Calculated properties

Compound	Space group	Case	Theory	Result
wolframite-type GaTaO4	P2/c	+2.4% biaxial strain in the (001) plane	B3LYP	lowest optical phonon at the zone centre (negative if imaginary) 102.9 cm⁻¹
tetragonal CaMg2NSb	P4/mmm	-	DFT-PBEsol	lowest optical phonon at the zone centre (negative if imaginary) 79.23 cm⁻¹; onset of strong absorption (10 per μm) 1.162 eV; reflectance at 589 nm 37.84 %; refractive index at 589 nm 3.985; extinction coefficient at 589 nm 0.890; refractive index at 193 nm 1.271
orthorhombic TiGaSi	Cmcm	+0.8% uniaxial strain along [010]	DFT-PBEsol	lowest optical phonon at the zone centre (negative if imaginary) 106.9 cm⁻¹
rhombohedral Mg2Cd3Se5	R-3m	+5.4% shear strain between [1-100] and [11-20]	DFT-PBEsol	lowest optical phonon at the zone centre (negative if imaginary) 24.60 cm⁻¹